First-principles data

Task: estimate the HSE06 result for cubic perovskite SrTaO3 (Pm-3m).
Answer: calculated band gap 0.00 eV